Simulation summary

## rutile TiO2 with 1 Y for Ti and 1 interstitial H in 8 formula units, lowest arrangement found, stress-free, space group P1, the ideal rutile cell's axes a ≤ b
PBEsol on r2SCAN+rVV10 geometries results
remark: not checked against measurements
a-axis Born effective charge averaged over the O atoms: -2.77 e
average O Born charge Z* parallel to b: -2.81 e
mean cc component of the Born effective charge tensor of O: -3.26 e
a-axis Born effective charge averaged over the H atoms: 0.85 e
average H Born charge Z* parallel to b: 0.45 e
mean cc component of the Born effective charge tensor of H: 0.35 e

## Lu-doped, O-deficient anatase TiO2 (2 Lu_Ti + 1 V_O in 8 f.u.), most stable of the configurations tested, unstressed, P1 space group, axes in the ideal anatase setting with a ≤ b
PBEsol on r2SCAN+rVV10 geometries results
remark: not checked against measurements; the anatase cell is probably only metastable; the anatase cell is partly reconstructed
a-axis Born effective charge averaged over the O atoms: -2.58 e
average O Born charge Z* parallel to b: -2.47 e
mean cc component of the Born effective charge tensor of O: -2.59 e

## SrTiO3 in the perovskite structure with 1 La and 1 Al substituting for Sr and Ti, respectively, per 4 f.u., lowest-energy configuration found, zero stress, space group P2, pseudocubic axes with a ≤ b ≤ c
PBEsol on r2SCAN+rVV10 geometries results
remark: not checked against measurements
a-axis Born effective charge averaged over the O atoms: -2.97 e
average O Born charge Z* parallel to b: -2.90 e
mean cc component of the Born effective charge tensor of O: -2.97 e

## anatase (TiO2)_16 containing 1 substitutional Zr at Ti positions, unstressed P-4m2 structure, a ≤ b in the ideal anatase setting
PBEsol on r2SCAN+rVV10 geometries results
remark: not checked against measurements
a-axis Born effective charge averaged over the O atoms: -3.24 e
average O Born charge Z* parallel to b: -3.24 e
mean cc component of the Born effective charge tensor of O: -2.83 e

## oxygen-deficient Ga-doped rutile TiO2 (2 Ti-site Ga and 1 O vacancy in 8 f.u.), most stable of the configurations tested, unstressed P1 structure, axes as in ideal rutile with a ≤ b
PBEsol on r2SCAN+rVV10 geometries results
remark: not checked against measurements
a-axis Born effective charge averaged over the O atoms: -2.75 e
average O Born charge Z* parallel to b: -2.75 e
mean cc component of the Born effective charge tensor of O: -3.19 e

## rock-salt MgO with 8 Sr for Mg in 16 formula units, one quasi-random cell, stress-free, space group P1, pseudocubic axes a ≤ b ≤ c
PBEsol on r2SCAN+rVV10 geometries results
remark: not checked against measurements
a-axis Born effective charge averaged over the O atoms: -2.19 e
average O Born charge Z* parallel to b: -2.19 e
mean cc component of the Born effective charge tensor of O: -2.15 e

## oxygen-deficient Sc-doped rutile TiO2 (2 Ti-site Sc and 1 O vacancy in 8 f.u.), lowest-energy arrangement considered, (101) film with in-plane lattice parameters fixed to those of RuO2, SG P1, axes as in ideal rutile
PBEsol on r2SCAN+rVV10 geometries results
remark: not checked against measurements
a-axis Born effective charge averaged over the O atoms: -2.82 e
average O Born charge Z* parallel to b: -2.71 e
mean cc component of the Born effective charge tensor of O: -3.12 e

## rutile TiO2 with 1 Dy for Ti and 1 interstitial H in 8 formula units, lowest arrangement found, stress-free, space group P1, the ideal rutile cell's axes a ≤ b
PBEsol on r2SCAN+rVV10 geometries results
remark: not checked against measurements
a-axis Born effective charge averaged over the O atoms: -2.77 e
average O Born charge Z* parallel to b: -2.80 e
mean cc component of the Born effective charge tensor of O: -3.27 e
a-axis Born effective charge averaged over the H atoms: 0.86 e
average H Born charge Z* parallel to b: 0.45 e
mean cc component of the Born effective charge tensor of H: 0.36 e